Sc2AsSe in P63/mmc | r2SCAN | calculated density 4.91 g/cm^3 | energy relative to competing phases -12 meV per atom | cohesive energy 5.13 eV per atom | D(E<sub>F</sub>) 0.53 per eV per atom
chalcopyrite lithium indium telluride in I-42d, tetragonal | HSE06 | computed E<sub>gap</sub> 2.30 eV; vs measured: band gap = 1.5 eV (tetragonal, direct)